First-principles data

the reaction MoO(NH3)Cl* → MoO(NH3)* + Cl* on Mo/N-terminated β-Mo2N(001) / harmonic transition-state theory on RPBE//rev-vdW-DF2 / 200 °C forward rate constant, log10(k/s⁻¹) 5.8 / 300 °C forward rate constant, log10(k/s⁻¹) 7.1 / 400 °C forward rate constant, log10(k/s⁻¹) 8.0 / log₁₀(k_−1/s⁻¹), reverse step, per site with θ = 1 for each reacting adsorbate, T = 300 °C 12.1
amorphous SiO2 with 4.1 OH/nm², reaction O-H* + SiHCl3 → O-SiHCl2* + HCl (first ligand exchange), lateral cell area of 1.45 nm² / transition-state theory on ωB97M-V//r2SCAN+rVV10 (remark: r2SCAN+rVV10 missed its lab check on barriers; one patch of a glass that a learned potential made) / common logarithm of the barrier-crossing frequency per free site, in s⁻¹, from the gas at 1 Torr and 100 °C -4.9 / common logarithm of the barrier-crossing frequency per free site, in s⁻¹, from the gas at 1 Torr and 200 °C -3.8 / common logarithm of the barrier-crossing frequency per free site, in s⁻¹, from the gas at 1 Torr and 300 °C -3.1 / common logarithm of the barrier-crossing frequency per free site, in s⁻¹, from the gas at 1 Torr and 400 °C -2.6 / log10 of the surface reaction rate constant in s⁻¹, starting from the adsorbed state, at 100 °C -2.0 / log10 of the surface reaction rate constant in s⁻¹, starting from the adsorbed state, at 200 °C 0.8